Calculated properties

r2SCAN gives MnCo2Ge (Fm-3m) a mass per unit volume of 8.87 g cm⁻³, a decomposition energy (negative if stable) of -44 meV per atom, an E_coh per atom of 4.40 eV atom⁻¹ and a density of states at the Fermi level of 0.31 per eV per atom.
r2SCAN+rVV10 gives ZnIO4H (Cc) a heat of formation of -0.85 eV atom⁻¹.
r2SCAN+rVV10 gives the (111) surface plane of ZnAuSc2 (P4/mmm) an electron work function of 3.86 eV.
r2SCANh predicts that Cu16SnSi7Se16S8 (Pm) has a heat of formation of -0.45 eV atom⁻¹.
HSE06+D3 predicts that In4HgAs4Se (R3m) has a mean atomic volume of 27.5 A^3/atom.
r2SCAN gives the neutral V_S defect in AlZnAsS (R3m) (under sulfur-rich conditions) a defect formation energy of 4.19 eV.
r2SCAN predicts that Sn3In2ZnAu4 (P3m1) has a modulus of elasticity in shear of 17 GPa and an elastic modulus (E) of 47 GPa.
r2SCAN gives LiGaO2 (Pna21) a mass per unit volume of 4.21 g cm⁻³, a decomposition energy (negative if stable) of -87 meV per atom and an E_coh per atom of 4.74 eV atom⁻¹. Experimentally, it has a density of 4.19 g/cm³ (orthorhombic, class 2mm).
r2SCAN+rVV10 predicts that the (131) surface plane of Ti6ON5 (C2/m) has a γ_surf of 1.76 J/m^2.
an estimate of Ce³⁺'s light (r2SCAN+U ΔSCF and a learned potential's force constants) predicts that Lu4Hf3O12 (P-1) has an estimated Stokes shift for trivalent cerium of 0.29 eV and an est. emission FWHM per band (Ce³⁺ doublet, 300 K) of 235 meV.
r2SCAN predicts that NiCu5 (Cmmm) has an elongation of the Wulff shape of 1, a flatness of the Wulff construction of 1.06, an average surface energy γ_avg of the Wulff particle of 1.771 J/m^2, a formation energy at a particle size of 5 nm of 0.173 eV atom⁻¹ and a sphericity (Wulff construction) of 0.93.
r2SCAN gives Ni2Ti4P3 (Amm2) a heat of formation of -1.13 eV atom⁻¹.